DFT results

crystal, system, theory, remark, ionization potential [eV]
AgBiPCl, "2D sheet, +2% biaxial strain in its plane", HSEsol, doubtful, 4.67
GeSb₂Te₄ (GST-124), "2D sheet, +1% biaxial strain in its plane", DFT-HSE06, doubtful, 4.88
ScAsSe₂Te, "2D sheet, on the lattice of ScSbSe2Te", DFT-HSE06, "doubtful: the step to a band edge, which was taken from another method's bands, may not hold here", 6.85
Cd₂ZnCl₆, "2D sheet, on the lattice of Mg2ZnCl6", DFT-PBE, -, 7.74